First-principles data

GaN in the flat-layer P6_3/mmc-type hexagonal structure (planarity imposed), 33.3% of cation sites occupied by In, epitaxially strained to the (0001) plane of the wurtzite phase at -2% biaxial strain, single Ga32In16N48 SQS; HSE06 on r2SCAN+rVV10 geometries (remark: not checked against measurements); highest filled level relative to the wurtzite film's (aligned at the anions) -0.29 eV; lowest empty level relative to the wurtzite film's (aligned at the anions) -0.23 eV
GaN in the flat-layer P6_3/mmc-type hexagonal structure (planarity imposed), 4.17% of cation sites occupied by B, epitaxially strained to the (0001) plane of the wurtzite phase at 0% biaxial strain, single Ga46B2N48 SQS; HSE06 on r2SCAN+rVV10 geometries (remark: not checked against measurements); highest filled level relative to the wurtzite film's (aligned at the anions) 0.00 eV; lowest empty level relative to the wurtzite film's (aligned at the anions) 0.09 eV
hexagonal layered GaN with the atomic layers fixed flat, epitaxially strained to the (0001) plane of the wurtzite phase at +2% biaxial strain; HSE06 on r2SCAN+rVV10 geometries (remark: not checked against measurements); highest filled level relative to the wurtzite film's (aligned at the anions) 0.36 eV; lowest empty level relative to the wurtzite film's (aligned at the anions) 0.31 eV
GaN in the flat-layer P6_3/mmc-type hexagonal structure (planarity imposed), 16.7% of cation sites occupied by Gd, epitaxially strained to the (0001) plane of the wurtzite phase at +2% biaxial strain, single Ga40Gd8N48 SQS; HSE06 on r2SCAN+rVV10 geometries (remark: not checked against measurements; 4f levels left out); highest filled level relative to the wurtzite film's (aligned at the anions) 0.44 eV; lowest empty level relative to the wurtzite film's (aligned at the anions) 0.13 eV
layered hexagonal (held flat) AlN with Sc on 27.1% of the cation sites, clamped to the wurtzite phase's (0001) plane at -1% biaxial strain, one quasi-random Al35Sc13N48 cell; HSE06 on r2SCAN+rVV10 geometries (remark: not checked against measurements); highest filled level relative to the wurtzite film's (aligned at the anions) 1.65 eV; lowest empty level relative to the wurtzite film's (aligned at the anions) -0.51 eV
layered hexagonal (held flat) AlN with La on 8.33% of the cation sites, clamped to the wurtzite phase's (0001) plane at 0% biaxial strain, one quasi-random Al44La4N48 cell; HSE06 on r2SCAN+rVV10 geometries (remark: not checked against measurements); highest filled level relative to the wurtzite film's (aligned at the anions) 0.65 eV; lowest empty level relative to the wurtzite film's (aligned at the anions) 0.13 eV
layered hexagonal (held flat) GaN with La on 16.7% of the cation sites, clamped to the wurtzite phase's (0001) plane at -3% biaxial strain, one quasi-random Ga40La8N48 cell; HSE06 on r2SCAN+rVV10 geometries (remark: not checked against measurements); highest filled level relative to the wurtzite film's (aligned at the anions) 0.09 eV; lowest empty level relative to the wurtzite film's (aligned at the anions) -0.50 eV
hexagonal layered ZnO with the atomic layers fixed flat, epitaxially strained to the (0001) plane of the wurtzite phase at +3% biaxial strain; HSE06 on r2SCAN+rVV10 geometries (remark: not checked against measurements); highest filled level relative to the wurtzite film's (aligned at the anions) 0.08 eV; lowest empty level relative to the wurtzite film's (aligned at the anions) 0.37 eV
hexagonal layered AlN with the atomic layers fixed flat, epitaxially strained to the (0001) plane of the wurtzite phase at -1% biaxial strain; HSE06 on r2SCAN+rVV10 geometries (remark: not checked against measurements); highest filled level relative to the wurtzite film's (aligned at the anions) 1.64 eV; lowest empty level relative to the wurtzite film's (aligned at the anions) 0.87 eV
AlN in the flat-layer P6_3/mmc-type hexagonal structure (planarity imposed), 8.33% of cation sites occupied by In, epitaxially strained to the (0001) plane of the wurtzite phase at -3% biaxial strain, single Al44In4N48 SQS; HSE06 on r2SCAN+rVV10 geometries (remark: not checked against measurements); highest filled level relative to the wurtzite film's (aligned at the anions) 0.84 eV; lowest empty level relative to the wurtzite film's (aligned at the anions) -0.18 eV
GaN in the flat-layer P6_3/mmc-type hexagonal structure (planarity imposed), 33.3% of cation sites occupied by Y, epitaxially strained to the (0001) plane of the wurtzite phase at +2% biaxial strain, single Ga32Y16N48 SQS; HSE06 on r2SCAN+rVV10 geometries (remark: not checked against measurements); highest filled level relative to the wurtzite film's (aligned at the anions) 0.49 eV; lowest empty level relative to the wurtzite film's (aligned at the anions) 0.12 eV
layered hexagonal (held flat) GaN with Sc on 25% of the cation sites, clamped to the wurtzite phase's (0001) plane at -1% biaxial strain, one quasi-random Ga36Sc12N48 cell; HSE06 on r2SCAN+rVV10 geometries (remark: not checked against measurements); highest filled level relative to the wurtzite film's (aligned at the anions) 0.70 eV; lowest empty level relative to the wurtzite film's (aligned at the anions) 0.24 eV
layered hexagonal (held flat) Al0.75Sc0.25N with La on 8.33% of the cation sites, clamped to the wurtzite phase's (0001) plane at +2% biaxial strain, one quasi-random Al32Sc12La4N48 cell; HSE06 on r2SCAN+rVV10 geometries (remark: not checked against measurements); highest filled level relative to the wurtzite film's (aligned at the anions) 0.75 eV; lowest empty level relative to the wurtzite film's (aligned at the anions) -0.39 eV